Compound & Symmetry & Theory & Volume-specific absorption cross-section σ$_{abs}$/V of a small sphere in H₂O (400–700 nm) [μm²/μm³] & Volume-specific absorption cross-section σ$_{abs}$/V of a small sphere in H₂O (700–1350 nm) [μm²/μm³] \\
\hline
tetragonal IrLaCaSr$_2$ & P4/mmm & DFT (r2SCAN) & 31 & 6.7 \\
orthorhombic TiB & Pnma & DFT (r2SCAN) & 13 & 6.5 \\